Calculated properties

cubic Ni₃Al (space group Pm3̄m), Ni randomly substituted for Al, 48% Al-site defects, equivalent to 12.0 in every 100 lattice sites, spins initialized ferromagnetically, lattice vibrations neglected, direction-averaged by LDA + Kubo-Greenwood on PBEsol geometries (remark: spin-orbit coupling, which is left out, would probably raise it; any ferromagnetism of this host is weak, and may not be real) -> residual resistivity of one spin channel alone (spin parallel to the starting moments) 50 μΩ cm, residual resistivity of one spin channel alone (spin antiparallel to the starting moments) 62 μΩ cm
cubic NiAl (space group Pm3̄m), Ta randomly substituted for Al, 6% Al-site defects, equivalent to 2.8 in every 100 lattice sites, spins initialized ferromagnetically, lattice vibrations neglected, direction-averaged by PBEsol + Kubo-Greenwood -> residual resistivity of one spin channel alone (spin parallel to the starting moments) 61 μΩ cm, residual resistivity of one spin channel alone (spin antiparallel to the starting moments) 61 μΩ cm